First-principles data

an O vacancy near the interface of amorphous ZrO2 on amorphous Al2O3, 0.9 Å into the amorphous Al2O3 from interface 1 / HSE06 (remark: one site in one model; includes a wider rearrangement of the stack; a lower structure may be missing; this method missed its lab check) / ε(+2/0) − E_VBM, a-ZrO₂ 4.11 eV